crystal & symmetry & theory & result \\
\hline
Ba₂PtAg₂ & C2/m & r2SCAN & real part of the dielectric function at 633 nm 1.2; ε″(633 nm) 12 \\
SmPdPb & P-62m & r2SCAN & 6p-projected electron count per Pb site in the occupied bands 2.8; centroid of the occupied Pb 6p PDOS (EF = 0) -2.59 eV \\
Eu₃As₂S₈ & R3̄c & r²SCAN+rVV10 & Vzz(Eu) -12.2 ×10²¹ V/m²; quadrupole asymmetry parameter for europium 0.38; size of the Eu NMR quadrupolar coupling CQ 267 MHz; highest nuclear quadrupole resonance frequency of europium 78.1 MHz; Vzz(As) 2.09 ×10²¹ V/m²; quadrupole asymmetry parameter for arsenic 0.00 \\
RbTi₄O₈ & Cm & r²SCAN+U & atomic volume 12.1 Å^3/atom \\
Ba₄RhO & P2/m & r²SCAN+rVV10 & ΔEf -1.00 eV per atom \\
Tl₂ReBr₆ & P1̄ & r²SCAN+rVV10 & magnitude of ms(Re) with SOC 1.86 Bohr magnetons \\
AcCoTcO₆ & P312 & r²SCAN+U & ΔEf -2.15 eV per atom \\
MgHf3Mn2 & P4/mmm & r2SCAN & ρλ product along the least favorable axis 45.6 ×10⁻¹⁶ Ω m² \\
HfRhSn & P6̄2c & r2SCAN & Hf 5d partial density of states at the Fermi level per eV per Hf atom 0.52; Rh 4d partial density of states at the Fermi level per eV per Rh atom 0.30; Sn 5s partial density of states at the Fermi level per eV per Sn atom 0.026; Sn 5p partial density of states at the Fermi level per eV per Sn atom 0.17 \\
rock-salt CsF & Fm3̄m & r2SCAN & electron density-of-states effective mass 0.48 m0; effective density of states in the conduction band at 300 K 8.3e+18 cm⁻³; spacing of the two lowest CBs 2.22 eV; effective mass of a hole (m*h) 2.1 m0; m*_DOS,h 7.9 m0; valence band effective density of states Nv at 300 K 5.5e+20 cm⁻³ \\
Sc2FeRh & P4/mmm & r2SCAN & free-carrier plasma frequency 4.47 eV; Fermi velocity vF (rms) 3.91 ×10⁵ m/s; figure of merit ρ0λ 11.1 ×10⁻¹⁶ Ω m²; minimum plasma frequency 4.32 eV; maximum Drude plasma frequency 4.75 eV; resistivity–mean free path product along the best axis 10.4 ×10⁻¹⁶ Ω m² \\
LaCuAlSi₂ & I4̄m2 & r2SCAN & imaginary part of the interband dielectric function at 0.5 eV 33; imaginary part of the interband dielectric function at 0.75 eV 34; imaginary part of the interband dielectric function at 1 eV 34; imaginary part of the interband dielectric function at 1.25 eV 28; imaginary part of the interband dielectric function at 1.5 eV 26; imaginary part of the interband dielectric function at 2 eV 18 \\
RbK2TeF & P4/mmm & r²SCAN+rVV10 & atomic volume 29.9 Å^3/atom \\
Sc₄Pt₃Cu & Pm & r2SCAN & Sc 3d partial density of states at the Fermi level per eV per Sc atom 0.72; Pt 5d partial density of states at the Fermi level per eV per Pt atom 0.11; Cu 3d partial density of states at the Fermi level per eV per Cu atom 0.064 \\
Ca₅CdO₆ & C2/m & HSE06 & calculated direct band gap 4.90 eV; calculated Eg^SOC 4.75 eV \\
Mg₂Co₁₂P₇ & P6̄ & r2SCAN & DOS(EF) 0.42 per eV per atom \\
VCr₂Pd₈ & C2/m & r2SCAN & mean net atomic charge of V from Bader analysis 1.29 e; mean net atomic charge of Cr from Bader analysis 0.94 e; mean net atomic charge of Pd from Bader analysis -0.40 e \\
Y8PtGa2 & C2/m & r2SCAN & shortest Y–Pt distance 2.94 Å; shortest Y–Ga distance 2.98 Å \\
BaSr₂RuO₅ & Immm & r2SCAN & Ba 5d partial density of states at the Fermi level per eV per Ba atom 0.020; Sr 4d partial density of states at the Fermi level per eV per Sr atom 0.017; Ru 4d partial density of states at the Fermi level per eV per Ru atom 0.58; O 2p partial density of states at the Fermi level per eV per O atom 0.048 \\
WMo3 & Pm-3n & r2SCAN & imaginary part of the interband dielectric function at 0.5 eV 127; imaginary part of the interband dielectric function at 0.75 eV 89; imaginary part of the interband dielectric function at 1 eV 71; imaginary part of the interband dielectric function at 1.25 eV 63; imaginary part of the interband dielectric function at 1.5 eV 55; imaginary part of the interband dielectric function at 2 eV 36 \\
Y₆SnTe₂Se₃ & C2/m & r²SCAN+rVV10 & absorption cross section per unit volume of a small sphere in water from 400 to 700 nm 21 μm²/μm³; absorption cross section per unit volume of a small sphere in water from 700 to 1350 nm 14 μm²/μm³ \\
SrGaAsO & P6₃mc & r2SCAN & ab-plane effective electron mass 0.095 m0; me*[001] 1.3 m0 \\
Bi₂Po₂Se & R3̄m & r²SCAN+rVV10 & Vzz(Bi) 1.13 ×10²¹ V/m²; quadrupole asymmetry parameter for bismuth 0.00; size of the Bi NMR quadrupolar coupling CQ 11.5 MHz; highest nuclear quadrupole resonance frequency of bismuth 1.91 MHz; Vzz(Po) 6.84 ×10²¹ V/m²; quadrupole asymmetry parameter for polonium 0.00 \\
CaAl₂I₈ & C2/m & r²SCAN+rVV10 & G-modulus 4.6 GPa; Young's modulus E 11.7 GPa; ν 0.28; ρ 4.01 g/cm³; bulk modulus (K) 8.2 GPa; universal anisotropy 1.7 \\